Simulation summary

compound & system & functional & remark & result \\
\hline
a-InGaZnO (In:Ga:Zn = 5:1:3) & O atom (bonded to 3 In and 1 Zn; 3.61 Å from the defect) at an O vacancy (charge +2; the missing O was bonded to 1 In and 3 Zn; nearest metals Zn at 2.2 Å, In at 2.2 Å, Zn at 2.3 Å, Zn at 2.3 Å and In at 2.8 Å) & LAK on r2SCAN geometries & such values missed their lab check; a learned potential made the glass & oxygen-17 quadrupolar coupling C_Q 2.10 MHz \\
clean ZrN(100) surface & ordered monolayer of the carboxylic acid C19H38O2 (R-COOH → RCOO* + ½ H2, R = octadecyl), 3.82 × 10¹⁴ molecules/cm², 2 per cell & optB88-vdW on rev-vdW-DF2 geometries & not checked against measurements; noisy by about 0.05 eV & bare-substrate work function 2.70 eV \\
gallium nitride & Cd at the Ga position paired with Zn at the Ga position, charge -1, spin 1/2, about C1 symmetry, nucleus: Ga with 4 N at 1.92 to 1.95 Å, 3.54 Å from the atom with the most spin & PBEsol on HSE06 geometries & - & C_Q(⁶⁹Ga) -6.96 MHz; integrated spin magnetization in the atom's Voronoi volume -0.001 electrons \\
a-InGaZnO (In:Ga:Zn = 2:3:1) & O atom (neighbours Ga at 1.86 Å (which has 4 O), Ga at 1.91 Å (4 O), In at 2.11 Å (5 O); 3.36 Å from the defect) at an O vacancy holding one H (charge +1; as H on metal; the missing O was bonded to 1 In and 2 Ga; nearest metals Ga at 1.8 Å, In at 1.9 Å, Ga at 2.8 Å, Ga at 3.3 Å and Ga at 3.4 Å) & HSE06 on r2SCAN geometries & such values missed their lab check; a learned potential made the glass & oxygen-17 quadrupolar coupling C_Q 5.55 MHz; η_Q 0.26 \\
antipolar orthorhombic (Pbca) HfO₂ doped with 6.25 cat.% Gd, charge-compensated by oxygen vacancies on 1.56% of the O sites & in-plane cell vectors of the polar phase's (111) plane scaled by +2% biaxial strain, own orientation of lowest energy, one special quasi-random Hf₃₀Gd₂O₆₃ cell & DFT (LDA) & not checked against measurements & energy above the polar Pca2_1 film -8.8 meV per formula unit \\
aqueous Sn-O scission with OH⁻ as the etching species (Sn(OH)F₂-OSn(OH)₃ cluster for SnO₂) & hydrolysis reaction, 3 additional explicit waters, etchant concentration 1 mol/L & ωB97M-V/SMD//B3LYP-D4 & this method missed its lab check; the metal has fewer neighbors than in many solids, so may react far more easily than its film; the metal may hold too few waters; ωB97M-V's barriers on metals are below measured ones; forms with a further bridge, which can be much lower, were left out & Δ‡G at 25 °C (greatest increase from the reactants or any preceding local minimum) 53.6 kJ mol⁻¹; log10 k (Eyring, per bond, k in s⁻¹, 25 °C, 1 M etchant) 3.4 \\
amorphous In-Ga-Zn oxide (In:Ga:Zn = 3:2:1) & In atom (bonded to 5 O; 3.35 Å from the defect) at interstitial H (charge -1; as H on metal; nearest metals Ga at 1.6 Å, In at 2.3 Å, Zn at 2.7 Å, In at 2.8 Å and In at 3.3 Å) & DFT-r2SCAN & such values missed their lab check, which had only other elements; a learned potential made the glass; usually not the lowest form at this charge & ¹¹⁵In quadrupolar coupling constant C_Q 248 MHz; η_Q 0.60 \\
reaction Rh(acac)3* → Rh(CH₃C(O)CHC(CH₂)O)(acac)2* + H* on Rh(211) precovered with 5.6 O per nm² & 1.78 nm² cell, acac: acetylacetonate & RPBE//rev-vdW-DF2 & any barrier to entering the layer is left out & transition-state energy referenced to the vapour-phase reactant 1.73 eV \\